reaction Ru(cymene)(tmm)* → Ru(cyclo[C(CH(CH3)2)CHCHC(CH2)CHCH])(tmm)* + H* on Ru(0001) precovered with 1.9 tmm per nm², 1.59 nm² cell, cymene: p-cymene, tmm: trimethylenemethane; optB88-vdW//rev-vdW-DF2 (remark: the same calculation in rev-vdW-DF2 missed its lab check on clean surfaces' barriers; the barrier may be too high, as the path starts above the reactants' lowest state); activation barrier from the adsorbed reactant 1.12 eV
decomposition of surface-bound CH3CHC to surface-bound CH2CHC and hydrogen adatom on Ir(100); RPBE//rev-vdW-DF2; activation barrier from the adsorbed reactant 0.83 eV
surface reaction HCOOH(ads) → HCO(ads) + OH(ads) on CH2CHCHCH2-covered Mo(110) (1.8 CH2CHCHCH2 per nm²), 1.12 nm² cell; rev-vdW-DF2 (remark: this method missed its lab check on clean surfaces' barriers; the layer has a lower arrangement that the search missed); activation barrier from the adsorbed reactant 0.19 eV; reverse activation barrier from the separately adsorbed products 1.69 eV; energy of the transition state less that on the clean surface, both relative to the gas 0.00 eV
Al–N(CH3)2 bond scission in adsorbed Al(N(CH3)2)2(EtCp) giving Al(N(CH3)2)(EtCp)* + N(CH3)2* on Ni2Al3(10-11) with Al termination; RPBE//rev-vdW-DF2 (remark: an adsorbate's ring lies on the surface, and has nearly left its metal; the barrier may be far too high, as the path may not begin at the reactant's lowest pose); activation barrier from the adsorbed reactant 0.80 eV
reaction Rh(EtCp)(chd)* → Rh(cyclo[CH2CHCHCHCHCH])(EtCp)* + H* on Rh(100), chd: 1,3-cyclohexadiene; optB88-vdW//rev-vdW-DF2 (remark: the same calculation in rev-vdW-DF2 missed its lab check; a lower path, on which other bonds change too, may exist); activation barrier from the adsorbed reactant 1.08 eV; energy of the transition state relative to the gas-phase reactant -0.78 eV
ligand dissociation on Al/Ru-terminated RuAl(110) (*Ru(cyclo[CH2CHCHCHCHCH])(CO)3 → *Ru(CO)3 + *cyclo[CH2CHCHCHCHCH]); r²SCAN+rVV10//rev-vdW-DF2 (remark: the same calculation in rev-vdW-DF2 missed its lab check; a ligand is bound by another atom than usual; an earlier saddle may be higher; the slab's lower magnetic state isn't used); activation barrier from the adsorbed reactant 0.40 eV
Cp–SiI2 bond breaking, cyclo[CH(SiI2)CHCHCHCH]* → (Cp)* + SiI2*, on Mo/Si-terminated tetragonal MoSi2 (110); RPBE//rev-vdW-DF2; activation barrier from the adsorbed reactant 1.01 eV
Si(CH3)2(OC(CH3)(CHC(CH3)(O)))* dissociation to CH3* + Si(CH3)(OC(CH3)(CHC(CH3)(O)))* on the (111) facet of platinum; rev-vdW-DF2 (remark: this method missed its lab check); activation barrier from the adsorbed reactant 0.44 eV
reaction RhCl3* → RhCl2* + Cl* on Al/Rh-terminated RhAl(110) precovered with 5.9 Cl per nm², 1.01 nm² cell; optB88-vdW//rev-vdW-DF2 (remark: the same calculation in rev-vdW-DF2 missed its lab check on clean surfaces' barriers; an adsorbed state may be short-lived; the saddle has no imaginary mode on a rigid slab); activation barrier from the adsorbed reactant 0.06 eV
the reaction Al(CH3CH(CH2)CH3)2(Cp)* → Al(CH3CH(CH2)CH3)(Cp)* + CH3CH(CH2)CH3* on Al-terminated NiAl(100); optB88-vdW//rev-vdW-DF2 (remark: the same calculation in rev-vdW-DF2 missed its lab check; a bond is so stretched that an adsorbate may be little more than its pieces; an adsorbate's ring lies on the surface, and has nearly left its metal); activation barrier from the adsorbed reactant 0.83 eV
the reaction SiH3N(CH3)2* → N(CH3)2* + SiH3* on Ni/Si-terminated NiSi(111) precovered with 1.9 (EtCp) per nm², 1.54 nm² cell; r²SCAN+rVV10//rev-vdW-DF2 (remark: the same calculation in rev-vdW-DF2 missed its lab check on clean surfaces' barriers); activation barrier from the adsorbed reactant 0.29 eV
dissociation of adsorbed SiBrCH3 into adsorbed SiCH3 and Br on Si/Ti-terminated C54 TiSi2(131) (a < b < c setting); r²SCAN+rVV10//rev-vdW-DF2 (remark: the same calculation in rev-vdW-DF2 missed its lab check); activation barrier from the adsorbed reactant 0.04 eV
elementary step CF2C(O)CC(CF3)O* → CF3C(O)CC(CF)O* + F* on the Al/Cu-terminated θ-CuAl2(101) surface; r²SCAN+rVV10//rev-vdW-DF2 (remark: the same calculation in rev-vdW-DF2 missed its lab check; the surface itself rearranges); activation barrier from the adsorbed reactant 0.50 eV